Computed values

At the r2SCAN meta-GGA level, RbMgAgTe2 (space group I-4m2) (-0.5% uniaxial strain along [001]) shows an energy relative to the unstrained cell of 0.076 meV/atom and a uniaxial stress, positive in tension of -0.155 GPa.
At the r2SCAN meta-GGA level, rhombohedral BiAlO<sub>3</sub> (space group R3c, no. 161) ([1-100], [11-20] shear strain component = +4.5%) shows an energy relative to the unstrained cell of 7.029 meV/atom and a shear stress of 4.490 GPa.
At the Tersoff (force field) level, wurtzite SiGe (space group P63mc) (+2.4% biaxial strain in the (0001) plane) shows an energy relative to the unstrained cell of 14.72 meV/atom and a mean in-plane stress, positive in tension of 4.451 GPa.
At the PET-OMat-S (machine-learned potential) level, LaNbO4 (space group I41/a) (-1.5% uniaxial strain along [001]) shows an energy relative to the unstrained cell of 1.258 meV/atom and a uniaxial stress, positive in tension of -1.862 GPa.
At the r2SCAN+rVV10 level, Fr<sub>2</sub>AgAsCl<sub>6</sub> (space group Fm-3m, no. 225) (-2.4% (001) biaxial strain) shows an energy relative to the unstrained cell of 6.874 meV/atom and a mean in-plane stress, positive in tension of -1.751 GPa.
At the DFT-LDA level, Ag2ZnSiS4 (space group Pc) (+1.5% biaxial strain in the (010) plane) shows an energy relative to the unstrained cell of 3.101 meV/atom and a mean in-plane stress, positive in tension of 1.678 GPa.
According to PBEsol+D3(BJ)-ATM, ScInS2 (space group P63/mmc) (-3% biaxial strain in the (0001) plane) has an energy relative to the unstrained cell of 14.56 meV/atom and a mean in-plane stress, positive in tension of -3.972 GPa.
At the vdW-DF level, scheelite-type BaMoO4 (space group I41/a) (+0.75% biaxial strain in the (001) plane) shows an energy relative to the unstrained cell of 0.559 meV/atom and a mean in-plane stress, positive in tension of 0.654 GPa.
According to r2SCAN meta-GGA, wurtzite BP (uniaxial [0001] strain of -3.6%) has an energy relative to the unstrained cell of 24.20 meV/atom and a uniaxial stress, positive in tension of -19.05 GPa.
At the PET-OMAD-S (machine-learned potential) level, CuAlSnSe<sub>4</sub> (space group I-4, no. 82) (-2% (001) biaxial strain) shows an energy relative to the unstrained cell of 3.119 meV/atom and a mean in-plane stress, positive in tension of -1.067 GPa.
At the PET-OMAD-S (machine-learned potential) level, ramsdellite TiO<sub>2</sub> (-1.2% (100) biaxial strain) shows an energy relative to the unstrained cell of 2.178 meV/atom and a mean in-plane stress, positive in tension of -2.715 GPa.
At the HSE06 hybrid DFT level, Sn<sub>5</sub>GeSi<sub>4</sub>C<sub>2</sub> (space group Cm, no. 8) (+1% (001) biaxial strain) shows an energy relative to the unstrained cell of 2.608 meV/atom and a mean in-plane stress, positive in tension of 1.897 GPa.
According to r2SCAN+D3(BJ), SrCdAsI (space group R-3m) (-2% biaxial strain in the (0001) plane) has an energy relative to the unstrained cell of 6.354 meV/atom and a mean in-plane stress, positive in tension of -1.630 GPa.
At the SevenNet-0 (machine-learned potential) level, InAlN<sub>2</sub> (space group R3m, no. 160) (+3% (10-10) biaxial strain) shows an energy relative to the unstrained cell of 21.36 meV/atom and a mean in-plane stress, positive in tension of 8.298 GPa.
At the DFT-LDA level, AlSnTe<sub>3</sub> (space group P-31m, no. 162) (-2% (0001) biaxial strain) shows an energy relative to the unstrained cell of 9.105 meV/atom and a mean in-plane stress, positive in tension of -2.407 GPa.
According to r2SCAN meta-GGA, Mg<sub>6</sub>ZnO<sub>7</sub> (space group I4/mmm, no. 139) (+1.6% (110) biaxial strain) has an energy relative to the unstrained cell of 4.537 meV/atom and a mean in-plane stress, positive in tension of 4.944 GPa.
At the PET-OMAD-S (machine-learned potential) level, AgPS (space group Pnma) (-2.4% biaxial strain in the (001) plane) shows an energy relative to the unstrained cell of 5.794 meV/atom and a mean in-plane stress, positive in tension of -1.948 GPa.
According to r2SCAN meta-GGA, MgTe (space group R3m) (+0.5% biaxial strain in the (0001) plane) has an energy relative to the unstrained cell of 0.354 meV/atom and a mean in-plane stress, positive in tension of 0.333 GPa.
At the r2SCAN meta-GGA level, LiNbO3-type ZnSnO<sub>3</sub> (space group R3c, no. 161) (uniaxial [0001] strain of +0.75%) shows an energy relative to the unstrained cell of 0.409 meV/atom and a uniaxial stress, positive in tension of 1.550 GPa.
According to CHGNet 0.3.0 (machine-learned potential), SrNiSi (space group P4/nmm, no. 129) (-0.5% (001) biaxial strain) (remark: doubtful: it relaxed to a cell whose proportions differ from the given one's by over 8%) has an energy relative to the unstrained cell of 0.154 meV/atom and a mean in-plane stress, positive in tension of -0.209 GPa.
According to rev-vdW-DF2, Sr<sub>3</sub>Ca<sub>5</sub>As<sub>4</sub> (space group C2, no. 5) ([010], [001] shear strain component = +3.38%) has an energy relative to the unstrained cell of 1.803 meV/atom and a shear stress of 0.672 GPa.
According to MACE-MPA-0 (machine-learned potential), BaSrSe2O6 (space group #148) (uniaxial [1-100] strain of +1.5%) has an energy relative to the unstrained cell of 0.717 meV/atom and a uniaxial stress, positive in tension of 0.823 GPa.
At the Tersoff (force field) level, wurtzite BeO (space group P63mc) (+1.2% uniaxial strain along [1-100]) shows an energy relative to the unstrained cell of 1.452 meV/atom and a uniaxial stress, positive in tension of 5.268 GPa.
At the PET-OMat-S (machine-learned potential) level, Na<sub>2</sub>ThAs<sub>2</sub> (space group P-3m1, no. 164) ((11-20) in-plane biaxial strain of +2.4%, no out-of-plane cell relaxation) shows an energy relative to the unstrained cell of 8.527 meV/atom and a mean in-plane stress, positive in tension of 1.967 GPa.
According to PET-OMat-S (machine-learned potential), BaCN<sub>2</sub> (space group R-3m, no. 166) (-0.5% (0001) biaxial strain) has an energy relative to the unstrained cell of 0.184 meV/atom and a mean in-plane stress, positive in tension of -0.307 GPa.
At the r2SCAN meta-GGA level, YbNi<sub>2</sub>Si<sub>2</sub> (space group I4/mmm, no. 139) (+1.5% (100) biaxial strain) shows an energy relative to the unstrained cell of 4.650 meV/atom and a mean in-plane stress, positive in tension of 3.405 GPa.
According to r2SCAN meta-GGA, Ag4S3O3 (space group P1) (+1% biaxial strain in the (100) plane) has an energy relative to the unstrained cell of 0.784 meV/atom and a mean in-plane stress, positive in tension of 0.754 GPa.
At the DFT (PBEsol) level, Zn<sub>2</sub>STe (space group P3m1, no. 156) (uniaxial [0001] strain of +3%) shows an energy relative to the unstrained cell of 6.082 meV/atom and a uniaxial stress, positive in tension of 3.058 GPa.
At the PET-MAD-S 1.6 (machine-learned potential) level, Al<sub>2</sub>Se<sub>3</sub> (space group Cc, no. 9) (+2% (001) biaxial strain) shows an energy relative to the unstrained cell of 3.802 meV/atom and a mean in-plane stress, positive in tension of 1.139 GPa.
At the r2SCAN meta-GGA level, Cu2CdSiS4 (space group Pmn21) (-0.75% uniaxial strain along [010]) shows an energy relative to the unstrained cell of 0.274 meV/atom and a uniaxial stress, positive in tension of -0.615 GPa.
At the DFT (PBEsol) level, CuAgZnGeS<sub>4</sub> (space group I-4, no. 82) ([110], [001] shear strain component = +2.25%) shows an energy relative to the unstrained cell of 1.178 meV/atom and a shear stress of 0.861 GPa.
At the r2SCAN+rVV10 level, SnGeO<sub>2</sub> (space group P4/nmm, no. 129) (uniaxial [100] strain of +1%) shows an energy relative to the unstrained cell of 0.064 meV/atom and a uniaxial stress, positive in tension of 0.136 GPa.